Within DD-RSH-CAM, B on the Zn site in ordered ZnSe0.25S0.75 [P-43m, no. 215] (alloy with ordered site occupancies) (remark: this method missed its lab check) is found to have a transition level ε(+/−) measured from the VBM of 3.54 eV and a transition level ε(+/−) measured down from the CBM of 0.17 eV.

Within PBE0-D3(BJ)//ωB97X-D3(BJ), the pre-reactive complex for the protonolysis reaction MoO₂Br₂ + CH₃CH₂OH → MoO₂(CH₃CH₂O)Br + HBr in the gas phase (singlet) (remark: not checked against measurements) is found to have an enthalpy relative to the separated reactants at 298 K of -43.3 kJ/mol.

A boron–aluminum defect pair (B(Si)–Al(Si)) in beta-Si₃N₄ (charge -1, spin 1/2, about Cs symmetry, nucleus: Al with 4 N at 1.82 to 1.90 Å, part of the defect, 1.9 Å from the atom with the most spin) was studied in HSE06, where its ²⁷Al nuclear quadrupole coupling constant (NQCC) equals -5.36 MHz, its ηQ equals 0.43, its N↑ − N↓ in the atom's Voronoi cell equals 0.000 electrons, its s contribution to the site's PAW-sphere spin magnetisation equals -0.003 electrons, its p-orbital spin population in the atom's PAW sphere equals -0.005 electrons and its Nd↑ − Nd↓ in the atom's PAW sphere equals 0.003 electrons.

An O atom (neighbours Ga at 1.82 Å (which has 4 O), Zn at 2.02 Å (3 O), In at 2.31 Å (6 O), In at 2.42 Å (6 O); 3.15 Å from the defect) at an O vacancy holding one H (charge +1; as H on metal; the missing O was bonded to 3 In and 1 Zn; nearest metals In at 1.8 Å, Zn at 2.0 Å, In at 2.2 Å, Ga at 3.5 Å and Zn at 3.7 Å) in amorphous In-Ga-Zn-O (In:Ga:Zn = 2:1:2) was studied in HSE06 ΔSCF on r2SCAN geometries (remark: not checked against measurements; a learned potential made the glass; includes a lasting rearrangement of the glass; without the cell's charged background, about 0.2 eV higher per unit of positive charge), where its ΔEB(O 1s) with respect to the pristine-film O average equals 0.24 eV.

The reaction O-VO(OiPr)2* → O-VHO(OiPr)* + Me2C=O (β-hydride elimination; following O-H* + VO(OiPr)3 → O-VO(OiPr)2* + iPrOH; the grafted V is bonded to one O of the surface) on α-cristobalite SiO₂(101) terminated by 4.9 non-geminal single silanol groups per nm² (1.63 nm² cell) was studied in rev-vdW-DF2//r2SCAN+rVV10 (remark: not checked against measurements), where its energy of reaction to the separated products equals 2.44 eV, its energy of reaction to the separated products, best of the sites examined equals 2.28 eV, its reaction energy with products still adsorbed equals 1.66 eV and its desorption energy E_des (gaseous product) equals 0.78 eV.

Within r2SCAN+rVV10, sphalerite-structure ZnS:Cd (25 at.% of cations) (stress-free, one quasi-random Zn36Cd12S48 cell) is found to have an effective coordination number (ECN) of Zn of 4.0, a mean bond distance of Zn to its bonded neighbours of 2.335 angstrom, an effective coordination number (ECN) of Cd of 4.0, a mean bond distance of Cd to its bonded neighbours of 2.508 angstrom, an effective coordination number (ECN) of S of 3.9 and a mean bond distance of S to its bonded neighbours of 2.366 angstrom.

Within r2SCAN, ordered Al-for-Ga substitution (1 per 6 Ga sites) in GaN [No. 186] (wurtzite structure, neutral Ga5AlN6 cell of symmetry P31m) (remark: good to about 1 Å³) is found to have a volume change per Al atom relative to the pure host of -2.1 Å^3.

Within PBE0-D3(BJ) on r2SCAN+rVV10 geometries, the reaction Ti-O + H2 → Ti-H + H-O of one molecule with one Ti-O bond in amorphous SrTiO3 (at one 1.8 Å bond picked as typical, with the attacked Ti bonded to 4 O, and the leaving O to 1 Ti and 4 Sr at angles of 83°, 86°, 106° and 120° to the bond) (remark: not checked against measurements; a learned potential made the glass; the search is unsure in glasses with a metal) is found to have a reactant complex energy with respect to the isolated molecule and the empty glass of -0.17 eV.